DFT results

GGA-PBE predicts that ordered Rb$_{0.5}$K$_{0.5}$Cl (No. 123) (-2.4% axial strain in the [001] direction) (remark: without LO-TO splitting) has a highest optical phonon frequency at Γ of 176 cm-1. GGA-PBEsol gives MgHgZnSe$_{3}$ (No. 156) an E$_{form}$ of -0.5 eV/atom.